Within HISS, substitutional Rh on the Ga site (RhGa) in zinc-blende gallium arsenide in F-43m (spin state with total moment 2 μB for defect charge 0 and 3 μB for defect charge -1) (remark: the spin is unsure; this method missed its lab check) is found to have a trap level E_t − E_v (0/1−) of 0.62 eV and a trap depth E_c − E_t (0/1−) of 1.10 eV.